Calculated properties

| formula | symmetry | theory | theoretical band-gap energy [eV] |
|---|---|---|---|
| La5BiSb4 | R-3m, no. 166 | DFT-HSE06 | 0.00 |
| BaAl2Te4 | I422 | DFT-HSE06 | 2.24 |
| C3H5N3O8 | Cmc21 | r2SCAN+rVV10 | 4.05 |
| Sc4Cu2Ga5 | P2/m, no. 10 | DFT-r2SCAN | 0.00 |
| Cs2HgF | C2/m | DFT-HSE06 | 0.00 |
| Ra2N2I | C2/c, no. 15 | DFT-HSE06 | 0.50 |
| La3CoBi | I4/mcm, no. 140 | r2SCAN+rVV10 | 0.00 |
| PaHBr2 | P63/mmc | DFT-HSE06 | 0.21 |